Crystal, Symmetry, System, Method, Remark, Result
β-Si3N4(0001) surface with 6.0 NH2/nm² and 6.0 NH/nm², -, "reaction N-H* + AlH3(NMe3) → N-AlH2(NMe3)* + H2 (first ligand exchange), lateral cell size 1.50 nm²", HSE06-D3(BJ)//r2SCAN+rVV10, -, "computed gap of the thin slab with its surface states (before the step) 4.14 eV; highest occupied level of the slab (before the step, relative to vacuum) -4.87 eV; lowest unoccupied level of the slab (before the step, relative to vacuum) -0.73 eV; computed gap of the thin slab with its surface states (at the transition state) 3.81 eV; computed gap of the thin slab with its surface states (after the step, with any gaseous product gone) 3.95 eV; highest occupied level of the slab (after the step, with any gaseous product gone, relative to vacuum) -4.60 eV"
α-quartz SiO2, P3221, "Ga on Si's site next to interstitial Cu, charge +1, spin 1/2, about C1 symmetry, nucleus: O with 2 Si at 1.68 Å and 1 Cu at 1.93 Å, 1.93 Å from the atom with the most spin", HSE, -, principal ¹⁷O hyperfine value (smallest in size) -18.0 MHz; principal ¹⁷O hyperfine value (middle in size) -18.2 MHz; principal ¹⁷O hyperfine value (largest in size) -38.7 MHz; core-polarization part of the isotropic ¹⁷O hyperfine coupling 4.44 MHz
amorphous In-Ga-O with In:Ga = 1:5, -, "Ga atom (bonded to 4 O at 1.77 to 1.87 Å), pristine structure from quench run 6", HSE06 on r2SCAN geometries, such values missed their lab check; a learned potential made the glass, quadrupole coupling C_Q of ⁷¹Ga -15.6 MHz
"Ge-O scission by H3PO4 (aqueous, Ge cluster model Ge(GeH3)3-OH)", -, "associative pathway, 3 additional explicit waters, etchant concentration 1 mol/L", ωB97M-V/SMD//B3LYP-D4, "this method missed its lab check; rough, as its top isn't a saddle", zero-point part of the Gibbs energy barrier at 25 °C 5.9 kJ/mol; thermal enthalpy part of the Gibbs energy barrier at 25 °C 1.5 kJ/mol
gallium(III) antimonide, F-43m, "compression ∥ [111], all other σij = 0", r²SCAN, -, volume change (at 0.8% compressive strain) -0.5 %; volume change (at 2% compressive strain) -1.3 %; volume change (at 4% compressive strain) -2.5 %; volume change (at 6% compressive strain) -3.5 %; volume change (at 8% compressive strain) -4.5 %; volume change (at 10% compressive strain) -5.5 %
gas-phase insertion transition state [WO2Cl2···GeH2]‡ leading to WO2(GeH2Cl)Cl, -, step 2 of the 2-step path with 2S+1 = 1, ωB97X-D3(BJ), -, W-Cl distance (bond that the reaction breaks) 3.20 Å; W-Cl Mayer bond order (bond that the reaction breaks) 0.13; W-Ge distance (bond that the reaction forms) 2.56 Å; W-Ge Mayer bond order (bond that the reaction forms) 0.86; Ge-Cl distance (bond that the reaction forms) 2.19 Å; Ge-Cl Mayer bond order (bond that the reaction forms) 0.94
elementary step H2O2* → OOH* + H* on the Ir(111) surface precovered by 2.5 Me-amd nm⁻², -, "1.61 nm² cell, Me-amd: N,N'-dimethylacetamidinate", r2SCAN+rVV10//rev-vdW-DF2, the same calculation in rev-vdW-DF2 missed its lab check on clean surfaces' barriers; it binds differently on the clean surface; the clean surface's cell may differ in width, "energy of the transition state less that on the clean surface, both relative to the gas -0.32 eV"
gas-phase dissociative electron attachment e⁻ + SbCl2(NEtMe) → SbCl2⁻ + NEtMe, -, -, CCSD(T)//ωB97X-D3(BJ), not checked against measurements; a ground state's spin is unsure, thermochemical threshold energy at 0 K 0.58 eV
amorphous phase of ZnSnO3, -, "reaction Zn-O + HCl → Zn-Cl + H-O of one molecule with one Zn-O bond, at a single typical bond 2.1 Å long, where the attacked zinc has 6 Zn–O bonds and the leaving oxygen has 3 O–Zn and 1 O–Sn bonds, the reacting one at 89°, 107° and 148° to the others", PBE0-D3(BJ) on r2SCAN+rVV10 geometries, a learned potential made the glass; the molecule falls apart with no barrier, computed gap of the cell at Γ (in the product) 3.01 eV
m-zirconium oxide, -, "substitutional strontium impurity at the zirconium site next to a substitutional aluminum impurity at the zirconium site, global-minimum configuration found for each charge state", r²SCAN, not checked against measurements, "lowest principal value of the elastic dipole (positive if it expands the crystal) (charge -3, Fermi level at the valence band top) 1.2 eV; middle principal value of the elastic dipole (positive if it expands the crystal) (charge -3, Fermi level at the valence band top) 8.0 eV; highest principal value of the elastic dipole (positive if it expands the crystal) (charge -3, Fermi level at the valence band top) 25.9 eV"
rutile tin(IV) oxide, P4_2/mnm, "substitutional rhodium impurity at the tin site, charge +1, spin 1, about D2h symmetry, nucleus: O with 1 Rh at 1.96 Å and 2 Sn at 2.10 to 2.13 Å, 1.96 Å from the atom with the most spin, mean of 4 alike", HSE, -, principal ¹⁷O hyperfine value (smallest in size) 4.14 MHz; principal ¹⁷O hyperfine value (middle in size) 5.83 MHz; principal ¹⁷O hyperfine value (largest in size) -28.8 MHz; core-polarization part of the isotropic ¹⁷O hyperfine coupling 8.52 MHz
monoclinic HfO2(010) between W(110) electrodes with 5.6 more O per nm², -, added C atom (bonded to 3 W at 2.03 to 2.54 Å and 2 Hf at 2.23 to 2.36 Å; 1.5 Å outside the electrode's outer plane) at C on O's site (1.5 Å outside the electrode's outer plane) in a stack, r2SCAN ΔSCF, atoms' shifts narrowly missed their lab check; one small model of the interface; the oxide's binding energies are probably too high, "core-level C 1s binding energy (from the Fermi level, calibrated to one measured line) 282.26 eV"
amorphous Ga-Zn-O with Ga:Zn = 2:1, -, "Ga atom (bonded to 4 O and 1 H; to 4 O without the defect; 1.81 Å from the defect) at an O vacancy holding one H (charge +1; as H on metal; the missing O was bonded to 3 Ga; nearest metals Ga at 1.8 Å, Ga at 1.9 Å, Ga at 2.8 Å, Ga at 3.5 Å and Ga at 3.7 Å)", HSE06 on r2SCAN geometries, such values missed their lab check; a learned potential made the glass; includes a lasting rearrangement of the glass, quadrupole coupling C_Q of ⁷¹Ga -29.7 MHz
Pt-substitutional Co in freestanding ML 1T-PtS2, -, -, r2SCAN+rVV10+SOC, depends on the cell's size; its spin or shape changed in this method; such values missed their lab check, transition level above valence band (+1/0) -0.62 eV; transition level below conduction band (+1/0) 2.63 eV; transition level relative to the vacuum level (+1/0) -7.22 eV
Cu substituting for Al at the coincidence interface of NiAl(110) with Ta-terminated WC-type TaN(0001), -, "substitutional at the Al site under greatest compression, 1.51 nm² per solute, 13:20 supercell matching, rotation 16.1°, in-plane strain in TaN of 1.5% and -0.6%", r²SCAN, "not checked against measurements; an idealized interface, with no sites tried inside the TaN", segregation energy from a substitutional site in bulk NiAl (negative if bound) -0.32 eV
clean monoclinic HfO2(001) surface, -, "Si atom (in C3H9Si; bonded to 3 C, and to O of the surface) of reacted SiMe3(NHSiMe3) (split into C3H10NSi (on Hf) and C3H9Si (on O)), adsorbed at an areal density of 0.95/nm²", r2SCAN ΔSCF on r2SCAN+rVV10 geometries, "its lab check passed, but had no case like this; the surface is metastable, as it has a lower form; other products may be lower", "core-level Si 2p3/2 binding energy (from the vacuum level of the adsorbate-free surface, calibrated to one measured line) 106.41 eV"